Computed values

harmonic transition-state theory on optB88-vdW//rev-vdW-DF2 gives the reaction Ru(cod)(CO)2* → Ru(cod)(CO)* + CO* on Ru(0001) (cod: 1,5-cyclooctadiene) (remark: the same calculation in rev-vdW-DF2 missed its lab check on barriers) a log10 of the forward rate constant in s⁻¹ (200 °C) of 10.6, a log10 of the forward rate constant in s⁻¹ (300 °C) of 11.3, a log10 of the forward rate constant in s⁻¹ (400 °C) of 11.7 and a log10 of the backward rate constant in s⁻¹ (300 °C, per site at unit coverages) of 8.5.
DFT-PBEsol gives the band of the rock of SiH3 bonded to Ge (4 modes per cell) at the reacting site after the step Si2H6(g) → SiH3* + SiH3* (at neighbouring atoms of two dimers in one row (bare Ge and bare Ge)) on (001) face of silicon (2×1 structure, rest of the surface covered with H) (slab model with a cell area of 2.4 nm²) (remark: not checked against measurements; the product may have lower forms) an infrared intensity (per cell, field normal to the surface) of 1.4 km/mol.
HSE06 on r2SCAN geometries gives an O atom (bonded to 1 In and 2 Ga at 1.86 to 2.20 Å) in amorphous InGaO_x (In/Ga = 1/1) (no defects, quench #4) (remark: such values missed their lab check; a learned potential made the glass) a quadrupole coupling C_Q of ¹⁷O of 5.98 MHz.
DFT-PBEsol gives m-phase HfO2 (P21/c) containing yttrium at 6.25% and niobium at 6.25% of all cations (fully relaxed, single Hf28Y2Nb2O64 SQS) (remark: not checked against measurements) a shortest edge of the pseudocubic cell of 5.108 Å, a middle edge of the pseudocubic cell of 5.185 Å and a longest edge of the pseudocubic cell of 5.279 Å.
DFT-r2SCAN gives an O atom (bonded to 4 Ga; 2.70 Å from the defect) at interstitial H (charge -1; as a hydroxyl; nearest metals Ga at 2.3 Å, Ga at 2.5 Å, Ga at 2.6 Å, Ga at 2.9 Å and Ga at 3.2 Å) in amorphous-phase Ga2O3 (remark: such values missed their lab check; a learned potential made the glass; metals trap two of the electrons, and in HSE06 such forms are almost never as stable as charge +1; includes a lasting rearrangement of the glass) a quadrupole coupling C_Q of ¹⁷O of -2.75 MHz and a field-gradient asymmetry η of 0.26.
RPBE//rev-vdW-DF2 predicts that RuCl2(CO)2(ads) on RuAl(100) with Al termination (remark: the same calculation in rev-vdW-DF2 missed its lab check) has a formation energy (against Ru(s), CH4(g), H2O(g), HCl(g) and H2(g)) of 0.83 eV.
HSE06 on r2SCAN geometries gives an In atom (bonded to 5 O; 3.78 Å from the defect) at an O vacancy holding one H (charge -1; as H on metal; the missing O was bonded to 1 Ga and 2 Zn; nearest metals Zn at 1.6 Å, Ga at 1.6 Å, Zn at 2.2 Å, Zn at 2.6 Å and In at 3.3 Å) in amorphous oxide with a metal composition of In:Ga:Zn = 2:1:1 (remark: such values missed their lab check, which had only other elements; a learned potential made the glass; the structure isn't a minimum in HSE06; it may ionize in a larger cell; metals trap two of the electrons, and in HSE06 such forms are almost never as stable as charge +1) a quadrupole coupling C_Q of ¹¹⁵In of 249 MHz.
HSE06 (partly with r2SCAN force constants) + T-matrix and Boltzmann transport gives a Ge-on-P substitution in GaP (defect charge -1, concentration 1e20 cm⁻³, carrier-phonon scattering not included) (remark: the same calculation in r2SCAN missed its lab check on dopants that give free carriers; the defect's scattering is probably a little low) a lattice thermal conductivity at 300 K (free paths limited by boundaries to 20 nm) of 7.20 W/(m K), a lattice thermal conductivity at 300 K (free paths limited by boundaries to 100 nm) of 17.0 W/(m K) and a lattice thermal conductivity at 300 K (free paths limited by boundaries to 1000 nm) of 37.1 W/(m K).
a collision-limit estimate on ωB97M-V//PBE0-D3(BJ) with Lindemann falloff predicts that the gas-phase reaction CH3CH(CH3)OH → CH3C(CH3)OH + H (remark: not checked against measurements) has a log10 of an upper bound on the rate constant in s⁻¹ (300 °C, in 100 Pa of N2) of -18.3.
r2SCAN+rVV10 predicts that NiCp2 adsorbed on hydroxylated monoclinic ZrO2(-111), with 4.5 bridging OH per nm² (coverage 0.75 × 10¹⁴ cm⁻², molecular state) has a net Bader charge on the adsorbate of 0.04 e, a vacuum level shift on adsorption of -0.30 eV and a magnitude of the adsorbate's Hirshfeld spin moment of 1.96 μB.
CCSD(T)//PBE0-D3(BJ) gives the gas-phase reaction MoOF4 + H2 → Mo(O)HF3 + HF (remark: not checked against measurements) an activation enthalpy at 298 K (one step, from separated reactants) of 164.5 kJ/mol.
RPBE//r2SCAN+rVV10 predicts that Al(111) slab, initially bare, with F surface coverage of 10.9 atoms per square nanometre (in-plane supercell area: 0.83 nm2) (remark: a rebuilt layer, which a real surface needn't reach; r2SCAN+rVV10 missed its lab check on level shifts) has a work function of 5.45 eV and a change in work function from the unmodified surface of 1.43 eV.
DFT-PBEsol gives Ce-substituted Pca2₁ ZrO2, 6.25% of cation sites (fully relaxed, single Zr30Ce2O64 SQS) (remark: not checked against measurements) a computed band gap (counting any defect levels) of 2.10 eV.
DFT-HSE06 gives near-interface Si dangling bond (back bonds: 2 N, 1 O) in Si2N2O on Si(001) (3.5 angstroms inside the Si2N2O (amorphous) from interface 1) (remark: one site in one model; one charge is only metastable; this method missed its lab check) a transition level above valence band of Si (+1/0) of -0.45 eV and a transition level above valence band of Si (0/-1) of 1.35 eV.
DFT-PBEsol gives O_i defect in an MIM stack, Ru(0001)/a-Al2O3/Ru(0001) (interface #1, 1.4 Å from the electrode's outermost atomic layer, 10.5×10¹³/cm²) (remark: one site in one model; includes a wider rearrangement of the stack; not checked against measurements) a formation energy at the electrode's Fermi level (against O2 molecules) of -2.96 eV.
r2SCAN+rVV10 predicts that the reaction O-H* + GeH4 → O-GeH3* + H2 on dried a-SiO2 with strained, exposed Si sites and 1.4 free OH/nm² (1.45 nm² periodic slab model) (remark: one patch of a glass that a learned potential made; the slab has a lower form) has a length of the new Ge-O bond in the product of 1.80 Å.
HSE06 on r2SCAN geometries gives GaN (hexagonal, P63mc) with 6.25% Ge occupancy on the N site (2.7×10²¹ cm⁻³) (neutral dopants arranged periodically, fixed undoped r2SCAN cell, without spin-orbit interaction) (remark: not checked against measurements; the valence band edge is ill-defined) a computed mean energy of the lowest minority-spin impurity band in the gap (above the valence band edge) of 0.65 eV, a computed bottom of the lowest minority-spin impurity band in the gap (above the valence band edge) of 0.36 eV, a computed top of the lowest minority-spin impurity band in the gap (above the valence band edge) of 0.83 eV, a filling of the lowest minority-spin impurity band in the gap of 100 %, a share on Ge of the lowest minority-spin impurity band in the gap of 31 % and a share on Ge's neighbors of the lowest minority-spin impurity band in the gap of 33 %.
DFT-r2SCAN gives oxygen vacancy with incorporated hydrogen near the interface between amorphous Al2O3 and the amorphous In3GaZn2O8 beneath it (0.4 angstroms inside the Al2O3 (amorphous) from interface 1) (remark: one site in one model; the passivant doesn't stay bonded at the defect; its depth differs with its charge; this method missed its lab check) a O-H bond length (charge state +3) of 0.974 Å, a harmonic O-H stretch wavenumber (charge state +3) of 3602 cm-1, an anharmonic O-H stretch wavenumber (charge state +3) of 3415 cm-1, a harmonic O-D stretch wavenumber (charge state +3) of 2622 cm-1 and an anharmonic O-D stretch wavenumber (charge state +3) of 2523 cm-1.
B2GP-PLYP-D3(BJ)//ωB97X-D3(BJ) gives H atom elimination from SiHBr upon gas-phase electron capture to leave the SiBr⁻ anion (remark: not checked against measurements) a thermochemical threshold energy at 0 K of 1.69 eV.
B3LYP-D4/C-PCM predicts that the first transition state in the aqueous cleavage of the Si-O bond of SiF2-O in the ring SiF2O(SiH2O)2 (a cluster model of strained SiO2) by water (3 further explicit waters, in pure water, associative path; at this point: Si-O forms) has a Si-O distance (bond to the leaving group) of 1.638 Å, a magnitude of the imaginary frequency of 111 cm-1, a Si-O distance (forming bond) of 2.250 Å and an angle between the forming bond and the bond to the leaving group of 81 degrees.
optB88-vdW//rev-vdW-DF2 gives Ir(CH2CHCH2)(CH2CHCH)* → Ir(CH2CHCH2)* + CH2CHCH* on Al/Ir-terminated IrAl(110) (remark: the same calculation in rev-vdW-DF2 missed its lab check) an activation barrier from the adsorbed reactant of 1.17 eV.
r2SCAN-D4//ωB97X-D3(BJ) gives the gas-phase ion-pair dissociation e⁻ + NiOBr → NiBr⁺ + O⁻ + e⁻ (remark: not checked against measurements; a ground state's spin is unsure) a thermochemical threshold energy at 0 K of 11.24 eV.
ωB97M-V/SMD//B3LYP-D4 gives the attack by water, facilitated by aqueous H2PO4⁻, that cleaves the Si–N linkage of a Si(NHSiH3)3-NH2 cluster representing silicon nitride (extra explicit waters: 3, etchant: 1 M, mechanism: associative) (remark: this method missed its lab check; in ωB97M-V/SMD it lies below a neighboring minimum, so is no barrier from that side) a Gibbs energy of the second transition state relative to the separated reactants (Si-N breaks, 25 °C) of 6.3 kJ/mol.
ωB97M-V//ωB97X-D3(BJ) gives the gas-phase dissociation YMeCl2⁻ → YMeCl + Cl⁻ (remark: not checked against measurements) a dissociation energy at 0 K of 2.95 eV.
HSE06 on r2SCAN geometries predicts that a metal with a share of the trapped electrons at an O vacancy (charge 0) in amorphous GaZnO_x (Ga/Zn = 2/1) (remark: such values missed their lab check; a learned potential made the glass; some sites include a lasting rearrangement of the glass) has a size of the quadrupole coupling C_Q of ⁷¹Ga (mean over 11 sites where that is Ga) of 20.7 MHz, a size of the quadrupole coupling C_Q of ⁷¹Ga (lowest of 11 sites where that is Ga) of 10.8 MHz, a size of the quadrupole coupling C_Q of ⁷¹Ga (highest of 11 sites where that is Ga) of 30.9 MHz, a scatter (1σ) of the size of the quadrupole coupling C_Q of ⁷¹Ga (over 11 sites where that is Ga) of 5.8 MHz, a size of the quadrupole coupling C_Q of ⁷¹Ga (mean over the 8 sites where it's bonded to 3 O) of 22.7 MHz and a size of the quadrupole coupling C_Q of ⁷¹Ga (mean over the 3 sites where it's bonded to 4 O) of 15.3 MHz.
r2SCAN+rVV10 with PBEsol's Born charges and ε∞ gives rutile-phase TiO2 containing 2 Nd in place of Ti and 1 vacant O site per 16 formula units (configuration: lowest energy found, geometry: stress-free, space group: P1, axes: ideal rutile with a ≤ b, single domain, 0 K, fixed strain) (remark: this method missed its lab check; the rutile cell is partly reconstructed; the rutile cell can't hold a distortion that may lower it; the cell is polar, so this may be a frozen ferroelectric's response; undoped rutile TiO2 comes out much too soft) a permittivity between fields of ±1 MV/cm (along c) of 122, a polarization induced by 1 MV/cm (along c, in the stiffer sense) of 8.11 μC/cm², an energy density stored at 1 MV/cm (along c, in the stiffer sense) of 3.92 J/cm³, a polarization induced by 1 MV/cm (along c, in the softer sense) of 13.33 μC/cm² and an energy density stored at 1 MV/cm (along c, in the softer sense) of 7.31 J/cm³.
optB88-vdW//PBE0-D3(BJ) predicts that the gas-phase reaction Hf(N(CH3)2)4 → Hf(N(CH3)2)3(CH3N) + CH3 (remark: not checked against measurements) has a reaction enthalpy at 298 K of 317.3 kJ/mol.
transition-state theory on r2SCAN+rVV10 predicts that one Cl2 molecule in organosilicate glass (SiCOH) with CH3/Si = 1/3 (Si30C10O55H30 model) (at one supercell's bottleneck, ringed by 9 Si and 9 O atoms and centred 2.11 Å from the nearest atom of the empty host, with a closest Cl–O contact of 2.58 Å) (remark: not checked against measurements; the glass is a bond-switching model; a lower path may be missing; uncertain by an order of magnitude or more; a real film may be far more permeable) has a log10 of the permeability in mol/(m s Pa) (that cell's, dilute gas, 200 °C) of -25.4 and a log10 of the permeability in mol/(m s Pa) (that cell's, dilute gas, 400 °C) of -22.6.
transition-state theory on r2SCAN+rVV10 gives (cyclopentadienyl)trimethoxohafnium adsorbed on a full inhibitor layer of aniline (bound by aniline → C6H6N* + ½ H2; 2.0 per nm²) on bare W(110) surface (cell footprint 1.48 nm², gas pressure set to 10 Pa) (remark: not checked against measurements; with estimated vibrations) a log10 of the equilibrium fractional coverage by the intact molecule, ignoring reactions (250 °C) of -4.5.
r2SCAN+rVV10//rev-vdW-DF2 predicts that the reaction Mo(N(CH3)2)4(g) + 8 HCOOH(g) → Mo(s) + 16 CO(g) + 20 H2(g) + 2 N2(g) (remark: this method missed its lab check, putting depositions too far uphill) has an electronic reaction energy of 24.84 eV, a reaction free energy with each gas at 1 bar (200 °C) of 1.26 eV, a reaction free energy with each gas at 1 bar (300 °C) of -2.63 eV and a reaction free energy with each gas at 1 bar (400 °C) of -6.56 eV.
PBEsol + Landauer transport predicts that the fluorite CoSi2 Σ11 (113)[1-10] symmetric tilt boundary with S replacing Co (2.13 solute atoms/nm²) (remark: the same calculation in r2SCAN missed its lab check on pure metals' clean boundaries; may not be converged) has a specific resistance added to the clean boundary's of 0.64 fΩ m², a specific resistance of 2.51 fΩ m², a mean electron reflection probability of 67.0 % and a Landauer conductance per area of 0.2669 ×10¹⁵ S/m².
ωB97M-V//ωB97X-D3(BJ) predicts that the gas-phase reaction e + AgCl → Cl⁺ + Ag + 2e (remark: not checked against measurements) has a thermochemical threshold energy at 0 K of 16.31 eV.